First-principles data

Nb8CN5 [C222] by PW91 (remark: doubtful: it includes the strain energy of another functional's geometry) → energy of mixing from Nb4N3 and Nb4C3 in the I4/mmm structure 1.458 meV/atom